{"compound": "vitreous GeS2", "system": "reaction S-S + H2O → S-OH + H-S of one molecule with one S-S bond, at one 2.06 Å bond picked for a low transition state, with the attacked S bonded to 1 S and 1 Ge, and the leaving S to 1 S and 1 Ge at an angle of 100° to the bond, before the molecule comes", "method": "r²SCAN+rVV10", "remark": "a learned potential made the glass", "Bader charge of the attacked S [e]": -0.32, "Bader charge of the leaving S [e]": -0.31}